Calculated properties

Compound  System  Theory  Remark  Length of the Si–C bond [Å]  Silicon–oxygen bond distance to the surface [Å]  z − z(top heavy atom of the adsorbate-free surface) [Å]
hydroxylated monoclinic ZrO2(001), with 7.5 bridging OH per nm²  Si atom (in C3H9Si; bonded to 3 C, and to O of the surface) of the adsorbed product of the step O-H* + SiMe3(NMe2) → O-SiMe3* + HNMe2, coverage 0.93 per nm²  r²SCAN+rVV10  the product may have lower forms  1.87  1.66  1.6